DFT results

crystal & space group & system & method & remark & result \\
\hline
tetragonal Ti₂ReIr₂CoAl₂ & No. 115 & - & PBEsol+SOC & - & magnetic moment 0.01 μB/atom \\
Co2Au3In2Bi & Pmm2 & at 4 GPa & DFT-PBEsol & - & maximum first-shell Au–neighbour separation r_max 3.412 angstrom; volume change -3.994 % \\
hexagonal Mg₂Ag₃Cd₃ & No. 187 & +1.6% strain along the [11̄00] axis, no transverse cell relaxation & DFT-r2SCAN & - & computed band gap 0.00 eV \\
tetragonal YIn₂As₃ & No. 139 & - & DFT-PBEsol & - & average volume per atom 23.2 Å^3/atom \\
tetragonal VFe₂Ni₅ & No. 139 & - & DFT-PBEsol & doubtful & D(E) averaged from about 0.2 eV below to about 0.2 eV above EF 0.867 states/eV per atom; spin polarization near the Fermi level -61.12 %; G_VRH 106.1 GPa; Young's modulus (Voigt–Reuss–Hill average) 274.1 GPa; elastic constant C11 396.3 GPa; elastic constant C12 79.23 GPa \\
triclinic C₁₀H₁₄O₄Pt & No. 2 & at 3 GPa & r²SCAN+rVV10 & - & lowest zone-center optical phonon frequency (negative if imaginary) 92.52 cm-1 \\
Ca3HfMn2O9 & P-3m1 & on the lattice of Sr3HfMn2O9 & DFT-PBEsol & - & magnetic moment 0.00 μB/atom \\
tetragonal Sc₂PtAl₄Ge₂ & No. 139 & - & MS-B86bl & doubtful: it includes the strain energy of another functional's geometry & formation energy -0.70 eV/atom \\
trigonal In₂Pb₇ & No. 162 & - & DFT-r2SCAN & doubtful & D(E) averaged from about 0.2 eV below to about 0.2 eV above EF 0.411 states/eV per atom \\
MgHg4Zn3Se8 & P3m1 & on the lattice of MgHg4Zn3S8 & DFT-r2SCAN & - & computed band gap 0.64 eV \\
trigonal ScAl₃S₄F₄ & No. 156 & at the lattice parameters of Al₃GaS₄F₄ & HSE06+D3 & - & effective mass of electrons 0.84 m_0 \\
orthorhombic NbMoAgAl₅ & No. 25 & - & AM05 & - & D(E) averaged from about 0.2 eV below to about 0.2 eV above EF 0.340 states/eV per atom \\
orthorhombic NbMoPtAl₅ & No. 25 & - & BEEF-vdW & - & average volume per atom 15.6 Å^3/atom \\
BeHg3S2Te2 & R3m & - & DFT-r2SCAN & - & formation energy -0.28 eV/atom \\
orthorhombic In₇P₃As₃Sb & No. 44 & - & DFT-PBEsol & - & G_VRH 26.93 GPa; Young's modulus (Voigt–Reuss–Hill average) 69.87 GPa; Poisson's ratio from the Hill-averaged bulk and shear moduli 0.297; Vickers hardness (empirical model) 4.066 GPa; vL (polycrystal) 4.198 km/s; vt (polycrystal) 2.254 km/s \\
orthorhombic Os₂Au₅Si & No. 55 & - & DFT (LDA) & - & D(E) averaged from about 0.4 eV below to about 0.4 eV above EF 0.608 states/eV per atom \\
C4H5N3O5 & P-1 & - & HISS & - & computed band gap 3.86 eV \\
orthorhombic Cd₃HgS₂Te₂ & No. 25 & - & DFT-HSE06 & - & computed band gap 1.06 eV \\
tetragonal MnFeHfSn₂ & No. 119 & - & PET-OMat-S (machine-learned potential) & - & average volume per atom 19.1 Å^3/atom \\
monoclinic C₂H₉N₄O₄Sb & No. 9 & - & r²SCAN+rVV10 & - & computed band gap 3.91 eV \\
C3F3BrN2S3 & P21/m & - & r²SCAN+D3(BJ)+SOC & - & computed Eg (direct) 1.844 eV \\
Ga5PAs4 & R-3m & - & DFT-HSE06 & doubtful & D(E) averaged from about 0.2 eV below to about 0.2 eV above EF 0.407 states/eV per atom \\
V10Ru & C2/m & +2% biaxial strain in the (001) plane & PET-OMat-S (machine-learned potential) & - & average volume per atom 13.6 Å^3/atom \\
orthorhombic phosphorus trifluoride & No. 40 & +1.5% (100) biaxial strain, out-of-plane dimension fixed & r²SCAN+D4 & - & effective mass of electrons 1.89 m_0 \\
tetragonal PtTiGeSi & No. 99 & - & DFT-PBEsol & without LO-TO splitting & highest phonon wavenumber at q = 0 (without LO–TO splitting) 323 cm-1 \\
cubic ReAl & No. 221 & at the lattice parameters of MnAl & OFR2 & - & computed band gap 0.00 eV \\
Al5PAs3Sb & Imm2 & Imm2 order with 20% unlike pairs & GFN1-xTB (tight binding) & - & average volume per atom 22.2 Å^3/atom \\
tetragonal Cs₂InF₅ & No. 123 & - & GAM & - & elastic constant C33 78.06 GPa; elastic constant C44 7.43 GPa; Poisson's ratio from the Hill-averaged bulk and shear moduli 0.286; vL (polycrystal) 2.802 km/s; vt (polycrystal) 1.533 km/s; Debye temperature from elastic wave velocities 174.2 K \\
hexagonal ZnWN₂ & No. 186 & at 20 GPa & MACE-MPA-0 (machine-learned potential) & - & average volume per atom 10.0 Å^3/atom \\
orthorhombic UFeS₃ & No. 63 & - & DFT-HSE06 & doubtful: it relaxed to a cell whose proportions differ from the given one's by over 8% & magnetic moment 1.20 μB/atom \\
orthorhombic BaLaNSe & No. 29 & - & DFT-PBEsol & - & effective mass of electrons 0.44 m_0 \\
CaPS3 & R-3 & - & rev-vdW-DF2 & - & formation energy -1.15 eV/atom \\